Computed values

With RPBE//rev-vdW-DF2, we obtain for the reaction Rh(acac)(cod)* → Rh(acac)* + cod* on Rh(111) precovered with 1.3 acac per nm² (1.57 nm² cell, acac: acetylacetonate, cod: 1,5-cyclooctadiene) (remark: the reactant is unbound in this method, so this means little) an intrinsic activation energy of the surface step, from the adsorbed reactant of 2.24 eV.
With r²SCAN+rVV10//rev-vdW-DF2, we obtain for the reaction MoO2(acac)2* → MoO2(CH3C(O)CC(CH3)O)(acac)* + H* on Mo(110) precovered with 9.1 NH per nm² (1.75 nm² cell, acac: acetylacetonate) (remark: the same calculation in rev-vdW-DF2 missed its lab check on clean surfaces' barriers; the layer rearranges into a higher form than its reference, and a lower one may exist; the layer has a lower arrangement that the search missed) an intrinsic activation energy of the surface step, from the adsorbed reactant of 0.83 eV.